Computed values

* AlCl3 (R-3), sheet, 1 layer: r2SCAN+rVV10 E_vac − E_CBM 1.99 eV
* Ru5Rh2Al7 (P2/m, no. 10), silver-on-ruthenium substitution (Ag_Ru) (site 2 of 3), 1/10 substitution: LDA electronic DOS in a window of about ±0.4 eV centered on the Fermi energy 0.521 states/eV per atom
* HfMo2Ga2, (100) film, about 10 Å thick (on the ordered crystal's own axes), with In for the outermost Ga: PBEsol avg. NN distance r_NN 2.601 Å, separation of the outermost nuclei along the surface normal 9.647 Å, nearest-neighbor distance between a substituted site and the rest of the film 2.753 Å
* HfSnS4 (C2/c, no. 15), nanosheet, 2-layer: r2SCAN+D3(BJ) ionization potential (IP) 7.04 eV
* Fe15Co (Pm-3m, no. 221): SOGGA electronic DOS in a window of about ±0.4 eV centered on the Fermi energy 0.897 states/eV per atom, degree of spin polarisation around E_F 29.29 %, largest local magnetic moment (spin contribution) 2.231 Bohr magnetons
* MgPtPd2 (P4/mmm), Cu substituting for Pd, 1 in 16: SevenNet-l3i5 (machine-learned potential) substitutional energy 0.08 eV
* Pb3SnS4 (P21/m, no. 11), neutral tin vacancy (V_Sn), supercell size: 32 atoms, reference: pure elements: PBEsol formation energy E_f 1.66 eV
* (001)-oriented K2MgH4 surface (I4/mmm, no. 139), 20.1 Å thick film: LDA (remark: doubtful: it includes the strain energy of another functional's geometry) surface energy per unit area 0.19 J/m²
* NbV2Ga2 (C2/m), (001) surface, 9.7 Å film: vdW-DF-C09 magnetization M 0.44 μ_B/atom
* zinc-blende beryllium monosulfide (F-43m, no. 216), rhodium-on-beryllium substitution (Rh_Be), 1/27 substitution: SCAN+rVV10 net spin magnetisation per cell 3 Bohr magnetons, largest local magnetic moment (spin contribution) 1.669 Bohr magnetons
* Ti3In3Al2, thin (10-10)-oriented layer, approximately 13 Å thick, indexed in the ordered unit cell, with Rh on the outermost Al sites: PBEsol (remark: doubtful: the average over energy may be far from the value at the Fermi level itself, and can even change the other way) electronic DOS in a window of about ±0.2 eV centered on the Fermi energy 0.808 states/eV per atom
* TiMo2, (110) film, about 11 Å thick, with Al for the outermost Ti: HSE06 electronic DOS in a window of about ±0.2 eV centered on the Fermi energy 0.653 states/eV per atom